Simulation summary

When the (010) surface plane of Y4RhPd3 in Pmm2, no. 25 (terminated by Y2RhPd over Y2Pd2) is calculated with r2SCAN meta-GGA, the workfunction is 3.4 eV.
We ran r2SCAN meta-GGA on the (100) surface plane of Mg2AgSn in P4/mmm, no. 123 (terminated by 2 Mg over AgSn) and found that its workfunction is 3.5 eV.
We ran r2SCAN meta-GGA on the (0001) surface plane of beta-niobium subcarbide (terminated by 3 Nb over 2 C) and found that its workfunction is 4.5 eV.
We ran r2SCAN meta-GGA on the (0001) surface plane of Hf3Al3C5 in P6_3/mmc, no. 194 (terminated by Al over C) and found that its workfunction is 2.9 eV.
We ran r2SCAN meta-GGA on the (001) surface plane of Mn3FeCo4 in P4/mmm, no. 123 (terminated by Co over Fe) and found that its workfunction is 4.0 eV.
We ran r2SCAN meta-GGA on the (0001) surface plane of NiAs-type RhBi in P6_3/mmc, no. 194 (terminated by a half-occupied layer of Rh over Bi) and found that its workfunction is 3.9 eV.
When the (111) surface of ScNi2 in Fd-3m (ending in half a plane of Sc over 3 Ni) is calculated with r2SCAN meta-GGA, the workfunction is 3.1 eV.
When the (210) surface plane of SrZn11 in I4_1/amd, no. 141 (terminated by Zn over Zn and 3 Zn) is calculated with r2SCAN meta-GGA, the workfunction is 4.0 eV.
We ran r2SCAN meta-GGA on the (110) surface plane of ScCuAu in I4mm, no. 107 (terminated by ScCuAu over ScCuAu) and found that its workfunction is 4.1 eV.
We ran r2SCAN meta-GGA on the (110) surface plane of Sc2VIr5B2 in P4/mbm, no. 127 (terminated by a half-occupied layer of V over ScIr2) and found that its workfunction is 4.1 eV.
When the (210) surface plane of cubic strontium molybdate(IV) (terminated by MoO2 over SrO) is calculated with r2SCAN meta-GGA, the workfunction is 3.2 eV.
We ran r2SCAN meta-GGA on the (110) surface plane of thiospinel FeRh2S4 (terminated by S over Rh) and found that its workfunction is 5.5 eV.
When the (100) surface of SrMg3Ga in P21/m (ending in Mg over Sr) is calculated with r2SCAN meta-GGA, the workfunction is 3.0 eV.
We ran r2SCAN meta-GGA on the (100) surface plane of L10 iron platinum in P4/mmm, no. 123 (terminated by a half-occupied layer of Fe over Pt) and found that its workfunction is 4.5 eV.
We ran r2SCAN meta-GGA on the (101) surface of CaMn4Al8 in I4/mmm (ending in Al over Mn2Al2) and found that its workfunction is 4.2 eV.
When the (001) surface plane of Ba4Zn3Al in Pmm2, no. 25 (terminated by Ba over Al) is calculated with r2SCAN meta-GGA, the workfunction is 1.8 eV.
We ran r2SCAN meta-GGA on the (10-10) surface plane of AlB2-type magnesium diboride in P6/mmm, no. 191 (terminated by B over B) and found that its workfunction is 4.7 eV.
When the (100) surface plane of nickel diantimonide in Pnnm, no. 58 (terminated by a half-occupied layer of Ni over Sb) is calculated with r2SCAN meta-GGA, the workfunction is 4.5 eV.
When the (001) surface plane of La5Ag4Zn in P4/mmm, no. 123 (terminated by Ag over La, Ag, La, Ag, La and Ag) is calculated with r2SCAN meta-GGA, the workfunction is 4.0 eV.
When the (111) surface plane of L12 Pt3Al (terminated by Pt3Al over Pt3Al) is calculated with r2SCAN meta-GGA, the workfunction is 5.1 eV.
We ran r2SCAN meta-GGA on the (10-11) surface plane of LaScGa2Al2 in P-3m1, no. 164 (terminated by a half-occupied layer of Sc over Ga) and found that its workfunction is 3.6 eV.
We ran r2SCAN meta-GGA on the (210) surface plane of HfVP in Pnma, no. 62 (terminated by P over Hf) and found that its workfunction is 4.0 eV.
When the (0001) surface plane of TbAuIn in P-62m, no. 189 (terminated by Au2In3 over Tb3Au) is calculated with r2SCAN meta-GGA, the workfunction is 4.4 eV.
When the (110) surface of marcasite-type RuSb2 in Pnnm (ending in Sb over Sb and 2 Ru) is calculated with r2SCAN meta-GGA, the workfunction is 4.3 eV.
We ran r2SCAN meta-GGA on the (110) surface plane of CaAu5 in F-43m, no. 216 (terminated by 2 Au over CaAu3) and found that its workfunction is 4.8 eV.
We ran r2SCAN meta-GGA on the (001) surface plane of CaLaPdAu in Amm2, no. 38 (terminated by La over Pd) and found that its workfunction is 2.6 eV.
We ran r2SCAN+rVV10 on the (001) surface plane of Sb2AsSe in Cm, no. 8 (terminated by As over Sb) and found that its workfunction is 4.7 eV.
We ran r2SCAN meta-GGA on the (1-10) surface plane of Magnéli phase V8O15 (terminated by a half-occupied layer of O over a half-occupied layer of V, 2 O, V, a half-occupied layer of O and O) and found that its workfunction is 5.6 eV.
We ran r2SCAN meta-GGA on the (001) surface plane of HfFeSi2 in Immm, no. 71 (terminated by Hf over 2 Si) and found that its workfunction is 4.2 eV.
When the (10-10) surface plane of scandium trialuminide in P6_3/mmc, no. 194 (terminated by Sc over Al) is calculated with r2SCAN meta-GGA, the workfunction is 4.2 eV.
We ran r2SCAN meta-GGA on the (010) surface plane of AlSiP3 in Pnma, no. 62 (terminated by a half-occupied layer of P over Al) and found that its workfunction is 5.1 eV.
When the (100) surface plane of Zr5BN4 in I4/m, no. 87 (terminated by a half-occupied layer of ZrN over ZrN, ZrN and ZrN) is calculated with r2SCAN meta-GGA, the workfunction is 2.2 eV.